Computed values

Task: estimate the DFT-r2SCAN result for CsLiF₂ (space group C2/c, no. 15).
Answer: density 4.17 g/cm³, energy above competing phases -5 meV/atom and cohesive energy 4.02 eV/atom

Task: estimate the DFT-PBE result for CsK (space group Cmcm, no. 63).
Answer: magnetic moment 0.0 μB per atom

Task: estimate the DFT-PBE result for PbCuF₆ (space group P-1, no. 2).
Answer: volume 16 Å³ per atom

Q: What does DFT-r2SCAN give for ThMn12-type LuFe₁₂?
A: The largest atomic moment is 2.88 μB, the magnetisation is 2.10 T, the size of the spin polarisation at Fermi level is 50 % and the lead of parallel spins over the best other order is 195 meV per magnetic atom.

Q: What does DFT-r2SCAN give for NaBi(SO₄)₂ (space group C2/m, no. 12)?
A: The magnetic moment is 0.0 μB per atom.

Task: estimate the DFT-r2SCAN result for K₂Yb₂Sb₂F (space group I4/mmm, no. 139).
Answer: formation energy -1.6 eV per atom

Q: What does DFT-r2SCAN give for LiBCO₄ (space group I-4, no. 82)?
A: The volume is 8 Å³ per atom.

Task: estimate the DFT-r2SCAN result for VMnSb₄ (space group I422, no. 97).
Answer: magnetic moment 0.3 μB per atom

Q: What does DFT-PBEsol give for ZnP₂ (zinc diphosphide) (space group Pna2₁, no. 33)?
A: The mean linear thermal expansion at 300 K in the full quasi-harmonic approximation by PBEsol is 6.9 10⁻⁶/K and the share of the positive part of the expansion at 300 K that modes with a negative Grüneisen parameter cancel, by PBEsol is 2 %.

Q: What does r2SCAN+U+rVV10 give for NiO(OH) (nickel(III) oxide hydroxide) (space group Cm, no. 8)?
A: The magnetic moment is 0.2 μB per atom.

Task: estimate the r2SCAN+D4 result for Si₅N₂Te₂Cl₁₀ (space group P1, no. 1).
Answer: formation energy -1.2 eV per atom

Q: What does DFT-r2SCAN give for YNi9Si4 (space group I4/mcm)?
A: The magnetic moment is 0.0 μB per atom.

Q: What does r2SCAN+U+rVV10 give for AgMnO2 (space group C2/m)?
A: The magnetic moment is 0.0 μB per atom.

Q: What does DFT-r2SCAN give for Nb₅AuBeGa (space group Fmmm, no. 69)?
A: The density is 9.31 g/cm³, the energy above competing phases is 24 meV/atom, the cohesive energy is 5.50 eV/atom and the states at Fermi level is 0.78 per eV per atom.

Task: estimate the r2SCAN+rVV10 result for GeAsH (space group P2₁3, no. 198).
Answer: magnetic moment 0.0 μB per atom

Q: What does DFT-r2SCAN give for Ni₃US₄ (space group Pm-3n, no. 223) (nonmagnetic calculation)?
A: The density is 7.24 g/cm³, the cohesive energy is 4.74 eV/atom and the states at Fermi level is 1.042 per eV per atom.